Calculated properties

We ran optB88-vdW on substitutional tin on the molybdenum site in Cr3Si-type Mo<sub>3</sub>Al (1 in 24) (remark: doubtful: it includes the strain energy of another functional's geometry) and found that its substitutional energy is 2.85 eV.
When a neutral In vacancy in InGa2Al3P6 in P3m1 (48-atom cell, from the pure elements) is calculated with PBEsol (remark: doubtful), the formation enthalpy is 3.35 eV.
We ran LDA on substitutional lead on the aluminum site (next to 4 P) in Al<sub>4</sub>P<sub>3</sub>As in Pmm2 (1 in 16) (remark: doubtful: the moment doesn't fit the electron count, so bands are partly filled on this k-mesh) and found that its net spin magnetization integrated over the cell is 0.723 Bohr magnetons and its highest spin moment of any atom is 0.079 Bohr magnetons.
When a neutral vacant niobium site in TiHf<sub>2</sub>NbC<sub>4</sub> in P2/m (32-atom cell) is calculated with HSE06, the N(E) within ~0.4 eV of E<sub>F</sub> is 0.195 states/eV per atom.